Simulation summary

Formula, System, Functional, Remark, Stable defect charge from VBM to CBM of amorphous InGaZnO₄ [e]
defect complex of an oxygen vacancy and an added hydrogen atom near the a-SiO₂/a-InGaZnO₄ heterointerface (model 2), "d_int = 6.6 Å (in a-InGaZnO₄, from interface #1)", DFT (r2SCAN), one site in one model; shallow levels aren't counted; the passivant doesn't stay bonded at the defect; includes a wider rearrangement of the stack; its depth differs with its charge, 3
an O vacancy with added H and F near the interface of amorphous Al2O3 on amorphous InGaZnO4, 2.4 Å into the amorphous InGaZnO4 from interface 1, DFT (r2SCAN), one site in one model; shallow levels aren't counted, 2